crystal, space group, method, remark, result
TaTiPd2Cu2Al2, P-4m2, HSE06, doubtful: it includes the strain energy of another functional's geometry, E_form -0.51 eV atom⁻¹
FeGaGe, #216, SCAN, -, DOS near EF (about ±0.2 eV) 0.824 states/eV per atom; mean carrier speed at the Fermi energy 4.322 10⁵ m/s